Calculated properties

Li4Cu2Se3 (I4/mmm) was studied in r2SCANh, where its ΔH_f equals -1.01 eV per atom.
Within r2SCAN+U, NaMoO2 (P-1, #2) is found to have a ΔH_f of -1.78 eV per atom.
NaAgSnSe2 (P-3m1) was studied in HSEsol, where its ΔH_f equals -0.47 eV per atom.
ZrNi2P2 (I4/mmm, #139) was studied in PBE, where its ΔH_f equals -0.87 eV per atom.
Within r2SCAN, Cu2HgGeS4 (Pc, #7) is found to have a ΔH_f of -0.37 eV per atom.
Mn2Br3Cl (P21, #4) was studied in r2SCAN+U+rVV10, where its ΔH_f equals -1.31 eV per atom.
Within r2SCAN+U, MnTiCl4 (C2/c, #15) is found to have a ΔH_f of -1.68 eV per atom.
Li4CuAlGe2 (I-42d, #122) was studied in PBE, where its ΔH_f equals -0.32 eV per atom.